Formula & System & Method & Remark & log10(k/s⁻¹) from the adsorbed state at 250 °C \\
\hline
bare Mo(110) & reaction Ta(NMe2)5 → Ta(NMe2)4* + NMe2* (Ta(NMe2)5 = pentakis(dimethylamido)tantalum), 1.12 nm² cell, gas at 10 Pa & transition-state theory on optB88-vdW//r²SCAN+rVV10 & r2SCAN+rVV10 missed its lab check on sticking probabilities; the adsorbed molecule has a nearly broken bond; the saddle covers only part of the step; with estimated vibrations & 4.8 \\